Computed values

With harmonic transition-state theory on RPBE//rev-vdW-DF2, we obtain for the reaction SiCl3F* → SiCl2F* + Cl* on Ni/Si-terminated NiSi(111) (remark: the reactant is unbound in this method, so this means little) a log10(k1/s⁻¹), forward step, T = 200 °C of 4.4, a log10(k1/s⁻¹), forward step, T = 300 °C of 5.8 and a log10(k1/s⁻¹), forward step, T = 400 °C of 6.7. With r²SCAN-D4//ωB97X-D3(BJ), we obtain for gaseous TiCl3I (name: trichloroiodotitanium) a vertical ionization energy of 9.93 eV. With r²SCAN + transition-state theory with a kT/h prefactor, we obtain for a regular Si-O bond near the interface of amorphous SiO2 on amorphous InGaZnO4 (model 2) (2.1 Å into the amorphous SiO2 from interface 1, total charge 0, reaction: Si-O + NH3 → Si-NH2 + H-O) (remark: one path at one site in one model; may include a change elsewhere in the stack; not checked against measurements) a log10 of the forward rate constant (s⁻¹) from the ZPE-corrected barrier at 125 °C of -10.4, a log10 of the forward rate constant (s⁻¹) from the ZPE-corrected barrier at 400 °C of -0.6, a log10 of the ZPE-corrected reverse rate constant in s⁻¹ at 125 °C of -2.5 and a log10 of the ZPE-corrected reverse rate constant in s⁻¹ at 400 °C of 4.0. Calculations on SiHF3 on Si-terminated tetragonal MoSi2(112) with detailed balance with unit sticking on optB88-vdW//rev-vdW-DF2 (remark: the same calculation in rev-vdW-DF2 missed its lab check on binding energies) yield a common logarithm of the desorption rate coefficient k_des in s⁻¹ at 200 °C of 12.5, a common logarithm of the desorption rate coefficient k_des in s⁻¹ at 300 °C of 12.8 and a common logarithm of the desorption rate coefficient k_des in s⁻¹ at 400 °C of 13.0. With HSE06-D3(BJ)//r²SCAN+rVV10, we obtain for the reaction N-H* + HfCp(OMe)3 → N-Hf(C5H5)(OMe)2* + MeOH (HfCp(OMe)3 = (cyclopentadienyl)trimethoxohafnium) at a full inhibitor layer of acetylacetone (enol) (bound by Hacac + NH2* → C5H7O2* + NH3; 3.4 per nm²), less one molecule per cell, on amorphous Si3N4 with surface densities of 4.3 NH2 and 4.3 NH per nm² (supercell area of 1.16 nm²) (remark: not checked against measurements; its edge-sharing tetrahedra may be unusually reactive; one patch of a glass that a learned potential made; the slab has a lower form) a ΔETS (vs. separated reactants) of 1.11 eV, a reaction barrier from the adsorbed state of 1.81 eV, a change in transition-state energy due to the inhibitor (inhibited − uninhibited, most favorable site on each) of 1.74 eV, a final-state energy with products adsorbed, relative to reactants at infinite separation of 0.68 eV and a reaction energy from the separated reactants to the separated products of 0.81 eV. With HSE, we obtain for a Ga dangling bond (backed by two As and one O) with added Cl near the interface of Al2O3 on cation-terminated In0.5Ga0.5As(001) (In0.5Ga0.5As side, 0.4 Å from interface 1, i.e. the upper (001) face of In0.5Ga0.5As with cation termination meeting Al2O3) (remark: one site in one model; shallow levels aren't counted; a lower structure may be missing) a stable charge state q for EF anywhere in the In0.5Ga0.5As band gap of 0.00 e. With RPBE, we obtain for the B interstitial in Ir (space group Fm-3m, no. 225) (remark: not checked against measurements) a relative formation energy of B (most stable site = 0) of 0.00 eV. With transition-state theory on r²SCAN+rVV10, we obtain for SnCl4 adsorbed on non-crystalline HfO2 with 6.7 surface OH groups per square nanometer (supercell area of 1.19 nm²) (remark: not checked against measurements; one patch of a glass that a learned potential made) a kB T² d ln k_des/dT for molecular desorption at 250 °C of 2.11 eV, a log₁₀ of the Arrhenius prefactor for desorption of the intact molecule, in s⁻¹, at 250 °C of 17.9, a log10 k_des (k_des in s⁻¹) for desorption of the intact molecule at 150 °C of -7.3, a log10 k_des (k_des in s⁻¹) for desorption of the intact molecule at 250 °C of -2.5, a log10 k_des (k_des in s⁻¹) for desorption of the intact molecule at 350 °C of 0.8 and a log10 k_des (k_des in s⁻¹) for desorption of the intact molecule at 450 °C of 3.1. Calculations on Cl_i in a-In-Ga-Zn-O (In:Ga:Zn = 1:1:2) (EF = E_CBM, with respect to ½Cl2, site geometry at charge -1: chloride ion, d(Cl–Zn) = 2.29 and 2.46 Å) with DD-PBE0 (remark: a learned potential made the glass; not checked against measurements; one site in one model) yield a formation energy of the defect in the -1 charge state of -1.27 eV. Calculations on the step along [1-11] on the (110) surface of NiAl (space group Pm-3m) (unreconstructed, one layer high, from the vicinal (6 5 -1) surface with terraces 12.9 Å wide, for the Al atom with 8 neighbours within 2.98 Å) with GGA-PBEsol yield a displacement Δz from the ideal bulk site along the outward normal of the vicinal surface of -0.06 Å and an average bond length change relative to bulk of -0.7 %. Calculations on the Ni interstitial in c-BN (1 × 10^20 defects per cm^3, each with charge +2 and 2 unpaired electrons, no phonon scattering by free carriers) with PBEsol (partly with r²SCAN force constants) + T-matrix and Boltzmann transport (remark: the same calculation in r2SCAN missed its lab check on dopants that give free carriers; the defect's scattering is probably a little low; leaves out scattering by the defect's spin or reorientation; rough, as a distortion around the defect is nearly unstable) yield a ⟨τph-def⁻¹⟩ at 3 THz (IFC perturbation only) of 1.8 ns⁻¹, a ⟨τph-def⁻¹⟩ at 4 THz (IFC perturbation only) of 6.9 ns⁻¹, a ⟨τph-def⁻¹⟩ at 6 THz (IFC perturbation only) of 59 ns⁻¹, a ⟨τph-def⁻¹⟩ at 8 THz (IFC perturbation only) of 280 ns⁻¹, a ⟨τph-def⁻¹⟩ at 12 THz (IFC perturbation only) of 210 ns⁻¹ and a ⟨τph-def⁻¹⟩ at 16 THz (IFC perturbation only) of 190 ns⁻¹. Calculations on a Mo dopant on a Zr site in monoclinic ZrO2 (space group P21/c, no. 14) (spin-polarized, total moment 1 μB at charge state +1 and 2 μB at charge state 0) with HISS yield a configuration coordinate displacement ΔQ for the +1/0 transition of 1.72 amu^½ Å and a largest atomic displacement between the +1 and 0 charge states of 0.12 Å. Calculations on B20 RhSi (space group P213, no. 198) (structure optimized with r2SCAN) with r²SCAN + SOC + Boltzmann transport with a constant relaxation time (remark: the same calculation in r2SCAN missed its lab check on Hall coefficients for a constant mean free path; the mean Hall coefficient's sign depends on the scattering that is assumed) yield an ordinary RH at 295 K (low-field limit, negative if electron-like) of -48.0 ×10⁻¹⁰ m³/C. With r²SCAN+rVV10, we obtain for the reaction Ru(tmm)(CO)3 → C7H5O3Ru* + H* (by C-H scission; Ru(tmm)(CO)3 = tricarbonyl(trimethylenemethane)ruthenium) at a full inhibitor layer of methanesulfonic acid (bound by MeSO3H → CH3SO3* + ½ H2; 5.7 per nm²), less one molecule per cell, on bare Ru(0001) (1.57 nm² cell) (remark: the inhibitors move aside, over an unknown barrier) a Bader partial charge on the reacting Ru atom in the transition-state structure of 0.20 e, a Bader partial charge on the reacting C atom in the transition-state structure of -0.27 e and a Bader partial charge on the reacting H atom in the transition-state structure of -0.06 e. With transition-state theory on PBE0-D3(BJ), we obtain for the gas-phase reaction HfCl3(OiPr) → HfCl3(OH) + propene (remark: not checked against measurements) a decadic logarithm of k∞ in s⁻¹ at a temperature of 200 °C of -12.4, a decadic logarithm of k∞ in s⁻¹ at a temperature of 300 °C of -7.8 and a decadic logarithm of k∞ in s⁻¹ at a temperature of 400 °C of -4.6. Calculations on the reaction Si-C + H2O → Si-OH + H-C of one molecule with one Si-C bond in organosilicate glass (SiCOH) with CH2 as a quarter of its bridges (modelled as Si32C16O48H32) (at one 1.87 Å bond picked for a low product, with the attacked Si bonded to 2 O and 2 C, and the leaving C to 2 H and 2 Si at angles of 107°, 111° and 116° to the bond) with PBE0-D3(BJ) on r²SCAN+rVV10 geometries (remark: barely checked against measurements; the glass is a bond-switching model; probably about 0.2 eV too low, to judge by coupled cluster on molecules) yield a saddle-point energy (isolated molecule + pristine glass taken as zero) of 1.83 eV and a barrier height from the molecule's lowest-energy configuration adjacent to the bond of 2.31 eV.